First-principles data

MgCd5S2Te4 (P3m1, #156), Sb_Te (site 3 of 4), 1 of 12 replaced
functional: BEEF-vdW
remark: doubtful: the moment doesn't fit the electron count, so bands are partly filled on this k-mesh
calculated gap between filled and empty levels: 0.000 eV

Mg2HfSnO6 (R3, #146), V_Mg⁰ (site 2 of 2), periodic cell with 40 atoms
functional: MGGAC
net spin moment of the cell: 2 μB
largest spin moment on one atom: 0.300 μB

Hg2Zn3S2Te3 (Imm2, #44), (010) surface plane, slab thickness = 8.5 Å
functional: HSE
ionization energy: 5.21 eV

rocksalt tantalum monocarbide, (001) surface plane, slab thickness = 11.1 Å
functional: PET-OMAD-S (machine-learned potential)
surface energy: 1.65 J/m²
experimental value: TaC (phase not stated): mean surface energy = 1.29 J/m² (1373 K)